Calculated properties

1. cubic Si [Fd-3m], brittle cleavage along a (111) sheet of In solutes occupying Si lattice sites, 1.95 In atoms/nm² (1 per 4 primitive surface cells), charge-neutral supercell, cleaved between atomic layers 2.36 Å apart: DFT (r2SCAN) traction at a rigid opening displacement of 2.2 Å 2.68 GPa
2. cubic Cu [Fm-3m], (110) cleavage through a layer of interstitial H, 2.77 H atoms/nm² (1 per 4 primitive surface cells), charge-neutral supercell, cleaved between atomic layers 1.26 Å apart: DFT (r2SCAN) traction at a rigid opening displacement of 2.2 Å 5.89 GPa
3. hexagonal Co [P63/mmc], brittle cleavage along a (0001) sheet of Sb solutes occupying Co lattice sites, 4.78 Sb atoms/nm² (1 per 4 primitive surface cells), charge-neutral supercell, cleaved between atomic layers 1.98 Å apart: DFT (PBEsol) traction at a rigid opening displacement of 2.2 Å 4.08 GPa
4. Ru [P63/mmc], cleavage through a sheet of interstitial H in the (0001) plane, 31.58 H per nm² or 2 per primitive cell of the plane, neutral cell, cut between atomic planes 2.13 Å apart: DFT (r2SCAN) traction at a rigid opening displacement of 0.25 Å 25.2 GPa, traction at a rigid opening displacement of 0.45 Å 30.3 GPa, traction at a rigid opening displacement of 0.65 Å 28.7 GPa, traction at a rigid opening displacement of 0.9 Å 22.8 GPa, traction at a rigid opening displacement of 1.4 Å 10.8 GPa, traction at a rigid opening displacement of 2.2 Å 3.06 GPa